Simulation summary

MgGeSb₂ [I4̄2d, #122] / r²SCAN+rVV10 / net magnetic moment μ: 0.00 Bohr magnetons per atom
CsCl-type LiMg / r²SCAN / crystal density: 1.28 g/cm3 / ΔE vs. competing phases: -3 meV atom⁻¹ / Fermi-level density of states: 0.39 per eV per atom
Mg₂NbN₃ (magnesium niobium nitride) [C2/c, #15] / r²SCAN / formation enthalpy: -1.24 eV atom⁻¹
Cu₄Zn₃Ga₂ intermetallic [R3̄m, #166] / r²SCAN+rVV10 / B_0: 120 GPa
beta-As₂Te₃, Li_As / a hydrogen-like model (on r²SCAN+rVV10's band mass) (remark: a hydrogen-like estimate) / defect acceptor level above the VBM (DD-RSH-CAM): 0.00 eV / min(E_T − E_V, E_C − E_T) for the deepest defect level in DD-RSH-CAM: 0.00 eV
CaAs (calcium arsenide) [P6̄2m, #189], (101̄1) surface plane / r²SCAN+rVV10 / surface energy γ: 0.96 J/m2
CdBe₄Te₅ (cadmium beryllium telluride) [I4̄m2, #119] / r²SCAN / average volume per atom: 25.0 Å^3/atom
Sc₂SiO₅ [C2/c, #15] / HSE / theoretical direct band gap: 6.62 eV / crystal density: 3.41 g/cm3 / ΔE vs. competing phases: -7 meV atom⁻¹ [experiment: Sc2SiO5 (monoclinic C2/c): density 3.52 g/cm³ (single crystal)]
CrCd₄In₇Sn₄As₁₆ [I4̄, #82] / r²SCAN+rVV10 (remark: the magnetic order is undecided) / net magnetic moment μ: 0.09 Bohr magnetons per atom
PdGeSb [Pbca, #61] / r²SCAN+rVV10 / net magnetic moment μ: 0.00 Bohr magnetons per atom
Ag₂CuAsO₄ [P1, #1] / HSE / theoretical direct band gap: 1.70 eV
CsLaZnTe₃ (cesium lanthanum zinc telluride) [Cmcm, #63], (011) surface plane / r²SCAN+rVV10 / surface energy γ: 0.39 J/m2
Zr₂Ni₃Ge₄ (zirconium nickel germanide) [Cmce, #64] / GGA-PBEsol / crystal density: 8.29 g/cm3 / ΔE vs. competing phases: 12 meV atom⁻¹ / Fermi-level density of states: 0.47 per eV per atom
D022 TiAl₃ [I4/mmm, #139], Brᵢ / r²SCAN (remark: with the framework broken) / binding energy of a single interstitial Br atom: -4.89 eV
Ga2Al4O9 [C2/m] / HSE / net magnetic moment μ: 0.00 Bohr magnetons per atom
Nd₄Ti₃SnO₁₄ (neodymium titanium tin oxide) [R3̄m, #166] / HSE (remark: 4f levels left out) / theoretical direct band gap: 4.72 eV
Be₂SnSiAs₄ [I4̄, #82], (116) surface plane / r²SCAN+rVV10 / surface energy γ: 1.14 J/m2
HgP (mercury phosphide) [C2/m, #12] / r²SCAN+rVV10 / crystal density: 8.13 g/cm3 / ΔE vs. competing phases: 84 meV atom⁻¹ / E_coh per atom: 2.06 eV atom⁻¹
Ta₄Fe₄Si₇ (tantalum iron silicide) [I4/mmm, #139] / r²SCAN+rVV10 / largest atomic magnetic moment: 1.55 μ_B / magnetisation μ_0M: 0.00 T / modulus of the electron spin polarization P(E_F): 0.00 % / E(lowest non-FM order) − E(FM): -23 meV per magnetic atom
Heusler YPd₂In / r²SCAN / formation enthalpy: -0.87 eV atom⁻¹
Y₁₈Cu₆TiSi₅S₄₂ [R3, #146] / r²SCAN, without spin-orbit coupling, over all directions / average electron effective mass: 15.58 m0
Ge₃Te₂Se [P3̄m1, #164] / r²SCAN+rVV10 / shear modulus: 49 GPa / Young's modulus (Y): 115 GPa
K₂AgAs (potassium silver arsenide) [Cmcm, #63] / r²SCAN / crystal density: 3.65 g/cm3 / ΔE vs. competing phases: -38 meV atom⁻¹ / E_coh per atom: 2.36 eV atom⁻¹
Sc2CS [R-3m], start: HSE06 / GW (G0W0@HSE06) / theoretical E_gap: 0.51 eV
Ti₅Al₂C₂N [R3̄m, #166] / r²SCAN / formation enthalpy: -1.04 eV atom⁻¹
ZrRhAs (zirconium rhodium arsenide) [F4̄3m, #216], (331) surface plane / r²SCAN (remark: may be polar) / surface energy γ: 1.96 J/m2
LiAg₃Au₃ intermetallic [Cmmm, #65], (010) surface plane / r²SCAN / surface energy γ: 0.96 J/m2
BiCu₁₆P₁₅N₃₂ [I4̄, #82] / r²SCANh / average volume per atom: 9.8 Å^3/atom
Y₂O₂(O₂) [C2/m, #12] / r²SCAN / elongation of the Wulff shape: 1.138 / flatness of the equilibrium crystal shape: 1 / Wulff area fraction of the main facet family: 58 % / weighted surface energy γ̄ (Wulff shape): 1.02 J/m2 / nanoparticle formation energy (size 5 nm): -3.113 eV atom⁻¹ / sphericity of the equilibrium crystal shape: 0.84
La7Ag8ZrO16 [Cm] / r²SCAN / B_0: 76 GPa
ZrNbC₂ (zirconium niobium carbide) [R3̄m, #166], dilute F impurity / r²SCAN / enthalpy of solution of F substituting for C: -3.27 eV / ΔH_sol(F on C site) at saturation: 1.31 eV / relaxation volume of F on the C site: 4.3 Å³
CaMgSb [P4/nmm] / r²SCAN+rVV10 / formation enthalpy: -0.72 eV atom⁻¹